Simulation summary

We ran rev-vdW-DF2 on an ordered monolayer of the carboxylic acid C12H25NO2 (R-COOH → RCOO* + ½ H2, R = 11-aminoundecyl) on clean Mo(110) (4.09 molecules per nm², 2 per cell) (remark: not checked against measurements) and found that its bare-substrate work function is 4.84 eV.
We ran ωB97X-D3(BJ) on the gas-phase reaction Hf(N(CH3)2)3Cp + cyclo[OSiH2OSiH2] → Hf(OSiH2OSiH2(cyclo[CHCHCHCHCH]))(N(CH3)2)3 (second reactant: a molecular model of a siloxane ring of two Si; surface modeled: silica) and found that its entropy change of the reaction at 298 K and 1 bar is -142.7 J/(mol K) and its vibrational zero-point term in ΔrH is 0.1 kJ/mol.
When wz-GaN with a cation-site Cr concentration of 4.17% (stress-free, one quasi-random Ga46Cr2N48 cell) is calculated with r2SCAN+rVV10 (remark: the gap is narrow, which makes responses unsure), the mean Born effective charge of gallium at right angles to the c axis is 2.65 e, the mean c-axis Born effective charge of Ga is 2.78 e, the mean Born effective charge of chromium at right angles to the c axis is 2.63 e, the mean c-axis Born effective charge of Cr is 2.40 e, the mean Born effective charge of nitrogen at right angles to the c axis is -2.65 e and the mean c-axis Born effective charge of N is -2.76 e.
When a defect pair of a S-on-O substitution and a vacant O site (SO–VO) in monoclinic HfO2 [P21/c, monoclinic] (on the O site with 3 Hf neighbours at a mean 2.08 Å and the O site with 3 Hf neighbours at a mean 2.08 Å, net spin 0 μB at charge +2 and 1 μB at charge +1, in a metastable form at charge +1) is calculated with HISS (remark: it has rearranged away from the named sites; this method missed its lab check), the (2+/+) double donor level above the valence band is 5.01 eV and the (2+/+) double donor level below the conduction band is 1.57 eV.
We ran rev-vdW-DF2 on SiCl3I(ads) → SiCl2I(ads) + Cl(ads) on tetragonal MoSi2(110) (Mo/Si termination) (remark: not checked against measurements) and found that its ΔE of reaction with adsorbates at infinite separation is -0.63 eV.
When a C atom (bonded to 3 H and C; one of 3 alike) of intact adsorbed GaEt3 on clean W(110) (coverage 0.88 per nm²) is calculated with PBEsol ΔSCF on r2SCAN+rVV10 geometries (remark: its lab check passed, but had no case like this; at best metastable, as a reacted form is lower), the C 1s binding energy (referenced to the Fermi level, calibrated to one measured line) is 284.51 eV.
When a defect pair of a Pt substitutional and O in an interstitial position (Pt_Si–O_i) in Si (net spin 0 μB at charge 0 and 1 μB at charge -1) is calculated with DD-r2SCAN (remark: such values missed their lab check), the E_rel (q = 0, from the q = -1 geometry) is 0.11 eV, the electron–phonon coupling strength (Huang–Rhys factor) in charge state 0, from the geometry of charge state -1 is 5.6, the effective phonon energy at charge 0, 0/-1 configuration coordinate is 20 meV, the E_rel (q = -1, from the q = 0 geometry) is 0.11 eV, the electron–phonon coupling strength (Huang–Rhys factor) in charge state -1, from the geometry of charge state 0 is 5.5 and the effective phonon energy at charge -1, 0/-1 configuration coordinate is 20 meV.
We ran r²SCAN on a •N≡Ga2Al dangling bond with an added F, near the interface of SiO2 on polar-face Al0.25Ga0.75N (1.1 Å into the Al0.25Ga0.75N from interface 2, the N face, (000-1), of Al0.25Ga0.75N against SiO2) (remark: one site in one model; the site was built around H, so may be tight; a lower structure may be missing; not checked against measurements) and found that its F binding energy at fixed charge state q = 0 (free-atom reference, positive = bound) is 2.25 eV and its binding energy of F in the p-type limit (EF at the Al0.25Ga0.75N VBM, free-atom reference, positive if bound) is 2.25 eV.
We ran PBE0-D3(BJ)/SMD//B3LYP-D4 on the aqueous oxidation of the Si-C bond of Si(OSiH3)2(OH)-CH3 (a cluster model of a low-k organosilicate) by H2SO5 (3 further explicit waters, etchant at 1 mol/L, its parts already together, multistep oxidation) (remark: this method missed its lab check; B3LYP-D4 and ωB97M-V disagree, so the saddle may be misplaced) and found that its largest free energy barrier at 25 °C measured from the reactants or any preceding minimum is 147.7 kJ/mol and its decadic logarithm of the Eyring–Polanyi rate per bond in s⁻¹ at 25 °C with the pre-formed etchant complex at 1 mol dm⁻³ is -13.1.
When EtSH adsorbed on fluorinated anatase TiO2(001), with 4.7 terminal F per nm² (coverage 0.78 per nm², intact) is calculated with rev-vdW-DF2//r2SCAN+rVV10 (remark: not checked against measurements; the real surface's reconstruction is left out), the adsorbate binding energy Eb (more negative = stronger binding) is -0.76 eV.
When an Al atom (bonded to 4 N at 1.85 to 1.95 Å; 4.3 Å from the defect's centre; 1.3 Å into the Al0.25Ga0.75N from the interface at the N face (000-1) of Al0.25Ga0.75N) at interstitial H (charge +1; 5.1 Å into the Al0.25Ga0.75N from the interface at the N face (000-1) of Al0.25Ga0.75N) in a stack of Si3N4/Al0.25Ga0.75N stack with interfaces on the polar Al0.25Ga0.75N faces is calculated with r2SCAN ΔSCF on HSE06 geometries (remark: atoms' shifts narrowly missed their lab check; one small model of the interface; the frozen core made Al's shifts 12% off in test molecules), the Al 2p binding energy minus its average over interior sites of the Al0.25Ga0.75N without the defect is 0.82 eV.
We ran HSE06 on r2SCAN+rVV10 geometries on HfO2:Sc (Pca2₁, 6.25% cation-site substitution, 1.56% of O sites vacant for charge balance) ((001) film at +1% biaxial strain, one quasi-random Hf30Sc2O63 cell, lowest unconstrained path found for polarization reversal in 32 formula units) and found that its calculated VBM–CBM gap (at the transition state) is 5.34 eV.
We ran optB88-vdW//rev-vdW-DF2 on Al(CH3)3* → Al(CH3)2* + CH3* on the (111) face of Al3Sc, Al/Sc-terminated, with 2.5 acac nm⁻² preadsorbed (2.03 nm² cell, acac: acetylacetonate) (remark: this method puts whole depositions too far uphill; the layer rearranges into a higher form than its reference, and a lower one may exist) and found that its ΔE of reaction with adsorbates at infinite separation is -0.68 eV.
When the reaction Zr* + 4 F* + H2O(g) → Zr vacancy + ZrF3(OH)(g) + HF(g) at a top Zr atom (originally bonded to 6 F; already out on the surface, 6.4 Å from its lattice site) on fluorinated (-111)-oriented slab of monoclinic ZrO2 with 18.0 × 10¹⁴ fluorine atoms per cm² (in a rebuilt form of the surface, 1.33 nm² cell) is calculated with rev-vdW-DF2//r2SCAN+rVV10 (remark: r2SCAN+rVV10 missed its lab check on which materials etch; the surface has many rebuilt forms, and lower ones may exist; the surface is metastable, as it has a lower form), the overall ΔE per removed atom is 2.52 eV.
When an O atom (neighbours Ga at 1.80 Å (which has 4 O), Ga at 1.92 Å (6 O), Ga at 1.93 Å (5 O)) in amorphous InGaZnO_x (In/Ga/Zn molar ratio 1/4/1) (defect-free, quenched sample 2, 1 eV broadening, energy scale calibrated to ZnO's measured peak) is calculated with r2SCAN with half a core hole (remark: not checked against measurements; a learned potential made the glass), the oxygen K-edge photoabsorption cross section at peak 1 of 2 is 0.70 Mb and the oxygen K-edge photoabsorption cross section at peak 2 of 2 is 1.07 Mb.
When diamond(100)-(2×1), with one H on each dimer atom, after replacing 7.9 H per nm² by Br (1.01 nm² cell) is calculated with r2SCAN+rVV10 (remark: this method missed its lab check on level shifts), the E_VBM − E_vac for the upper half of the slab is -6.24 eV and the local LUMO energy in the slab's upper half (vacuum level as zero) is -2.07 eV.